Simulation summary

Within non-spin-polarized r2SCAN+rVV10//rev-vdW-DF2, the bond scission of adsorbed CH3CH2CH2CH2 that gives CH3CH2CHCH2* and H* on rhodium (100) (remark: the same calculation in rev-vdW-DF2 missed its lab check; these minima needn't be the lowest) is found to have a forward barrier from the local minimum just before the transition state of -0.006 eV and a reverse barrier from the local minimum just after the transition state of 0.664 eV.

the reaction Pt(MeCp)(CH3)2* → Pt(CH3)2* + (MeCp)* on PtSi(011) was studied in non-spin-polarized r2SCAN+rVV10//rev-vdW-DF2 (remark: the same calculation in rev-vdW-DF2 missed its lab check; these minima needn't be the lowest), where its forward barrier from the local minimum just before the transition state equals 0.351 eV and its reverse barrier from the local minimum just after the transition state equals 0.283 eV.

the reaction SiF4* → SiF3* + F* on NiSi(010) was studied in non-spin-polarized r2SCAN+rVV10//rev-vdW-DF2 (remark: the same calculation in rev-vdW-DF2 missed its lab check; these minima needn't be the lowest), where its forward barrier from the local minimum just before the transition state equals 0.690 eV and its reverse barrier from the local minimum just after the transition state equals 1.625 eV.

the reaction NH* → H* + N* on Ni2Al3(10-11) was studied in non-spin-polarized r2SCAN+rVV10//rev-vdW-DF2 (remark: the same calculation in rev-vdW-DF2 missed its lab check; these minima needn't be the lowest), where its forward barrier from the local minimum just before the transition state equals 1.511 eV and its reverse barrier from the local minimum just after the transition state equals 1.881 eV.